Relaxed structures from a DFT study of one impact of a neutral 50 eV Ar atom on Mo(110), with half a layer of O in threefold hollows (2×1); incident along the normal, on a line that passes 0.72 Å from O 1.1 Å above the top and 0.97 Å from Mo 0.1 Å below the top

They can include metastable forms, forms that only their symmetry keeps from distorting, and reference structures, such as a clean host or a free molecule. Many lattices were held, and may come from another functional. Learned potentials proposed many of the starting structures, and made any amorphous part.

A slab after an impact (130 Mo and 13 O atoms), relaxed in r2SCAN with the first 26 atoms held:
143
Lattice="-9.076 10.2683 0 -6.3532 -12.8354 0 0 0 24" pbc="T T F"
Mo -9.076 -8.985 2
Mo -6.353 -8.985 2
Mo -9.984 -6.418 2
Mo -7.261 -6.418 2
Mo -4.538 -6.418 2
Mo -13.614 -3.851 2
Mo -10.891 -3.851 2
Mo -8.168 -3.851 2
Mo -5.446 -3.851 2
Mo -2.723 -3.851 2
Mo -14.522 -1.284 2
Mo -11.799 -1.284 2
Mo -9.076 -1.284 2
Mo -6.353 -1.284 2
Mo -3.63 -1.284 2
Mo -0.908 -1.284 2
Mo -12.706 1.284 2
Mo -9.984 1.284 2
Mo -7.261 1.283 2
Mo -4.538 1.283 2
Mo -1.815 1.283 2
Mo -10.891 3.851 2
Mo -8.168 3.851 2
Mo -5.446 3.851 2
Mo -9.076 6.418 2
Mo -6.353 6.418 2
Mo -7.255 -10.265 4.112
Mo -8.165 -7.698 4.123
Mo -5.443 -7.705 4.118
Mo -11.794 -5.138 4.122
Mo -9.075 -5.135 4.117
Mo -6.349 -5.133 4.125
Mo -3.636 -5.137 4.121
Mo -12.705 -2.571 4.122
Mo -9.984 -2.564 4.122
Mo -7.261 -2.573 4.119
Mo -4.534 -2.561 4.119
Mo -1.815 -2.573 4.121
Mo -13.608 -0.003 4.13
Mo -10.891 0 4.117
Mo -8.167 -0.003 4.122
Mo -5.451 -0.001 4.111
Mo -2.719 0 4.121
Mo 0.001 0.001 4.118
Mo -11.796 2.57 4.118
Mo -9.073 2.563 4.124
Mo -6.349 2.57 4.115
Mo -3.63 2.564 4.121
Mo -9.978 5.134 4.117
Mo -7.258 5.138 4.115
Mo -4.534 5.132 4.121
Mo -8.165 7.707 4.112
Mo -9.074 -8.996 6.363
Mo -6.356 -8.98 6.376
Mo -9.986 -6.423 6.374
Mo -7.267 -6.412 6.367
Mo -4.531 -6.42 6.359
Mo -10.893 -3.86 6.376
Mo -5.45 -3.866 6.366
Mo -13.613 -3.846 6.362
Mo -8.176 -3.843 6.367
Mo -2.723 -3.84 6.36
Mo -14.53 -1.273 6.36
Mo -11.797 -1.292 6.379
Mo -9.084 -1.276 6.366
Mo -6.351 -1.294 6.366
Mo -3.649 -1.282 6.352
Mo -0.903 -1.288 6.368
Mo -12.706 1.278 6.371
Mo -9.989 1.29 6.364
Mo -7.255 1.273 6.369
Mo -4.541 1.294 6.366
Mo -1.814 1.271 6.357
Mo -8.164 3.84 6.364
Mo -10.904 3.854 6.368
Mo -5.45 3.866 6.36
Mo -9.071 6.405 6.367
Mo -6.361 6.427 6.364
Mo -7.254 -10.274 8.626
Mo -8.203 -7.693 8.613
Mo -5.46 -7.691 8.617
Mo -11.83 -5.111 8.603
Mo -9.095 -5.122 8.646
Mo -6.379 -5.115 8.593
Mo -3.65 -5.125 8.634
Mo -12.747 -2.55 8.606
Mo -9.997 -2.556 8.646
Mo -7.285 -2.554 8.587
Mo -4.538 -2.563 8.638
Mo -1.853 -2.563 8.566
Mo -13.611 0.025 8.605
Mo -10.903 0.019 8.639
Mo -8.183 0.02 8.586
Mo -5.454 0.001 8.631
Mo -2.726 0.015 8.591
Mo -11.78 2.587 8.635
Mo -9.09 2.582 8.579
Mo -6.357 2.581 8.633
Mo -3.653 2.578 8.563
Mo -7.27 5.139 8.64
Mo -4.549 5.147 8.6
Mo -9.989 5.155 8.583
Mo -8.179 7.707 8.632
Mo -9.065 10.248 8.603
Mo -6.405 -8.976 10.702
Mo -11.876 -1.252 10.737
Mo -1.926 1.309 10.669
Mo -9.091 -8.981 10.813
Mo -10.099 -6.346 10.775
Mo -4.613 -6.34 10.753
Mo -11.004 -3.793 10.814
Mo -5.553 -3.769 10.8
Mo -3.602 -1.351 10.848
Mo -1.013 -1.253 10.771
Mo -6.447 -1.233 10.775
Mo -9.952 1.245 10.844
Mo -4.501 1.231 10.841
Mo -7.355 1.379 10.757
Mo -10.862 3.826 10.824
Mo -5.404 3.81 10.839
Mo -8.243 3.906 10.791
Mo -9.181 6.51 10.751
Mo -7.238 -6.424 10.853
Mo -13.605 -3.858 10.87
Mo -8.145 -3.889 10.85
Mo -2.697 -3.891 10.852
Mo -9.035 -1.323 10.852
Mo -12.789 1.382 10.933
Mo -6.336 6.403 10.859
Mo -14.471 -1.25 10.951
O -5.088 -9.854 12.027
O -7.727 -8.059 11.981
O -8.687 -5.515 11.97
O -3.195 -5.51 11.974
O -4.135 -2.953 11.988
O -9.58 -2.949 11.975
O -15.143 -2.824 11.97
O -10.488 -0.4 11.957
O -5.041 -0.391 11.962
O -11.326 2.222 12.005
O -5.904 2.176 11.961
O -6.836 4.761 11.966
O -7.764 7.353 11.981
